reaction Mo(Cp)* → Mo* + (Cp)* on Mo(110) precovered with 10.7 O per nm², in-plane cell area 1.12 nm² by optB88-vdW//rev-vdW-DF2 (remark: the same calculation in rev-vdW-DF2 missed its lab check on clean surfaces' barriers; the layer has a lower arrangement that the search missed; the saddle has no imaginary mode on a rigid slab; the layer rearranges into a higher form than its reference, and a lower one may exist; DFT didn't follow the whole path) => activation barrier from the adsorbed reactant 2.87 eV
bond scission of adsorbed CH$_{3}$CH$_{2}$C(O)CHCCHCHCH that gives CH$_{3}$CHC(O)CHCCHCHCH* and H* on ruthenium (0001) by RPBE//rev-vdW-DF2 => activation barrier from the adsorbed reactant 0.38 eV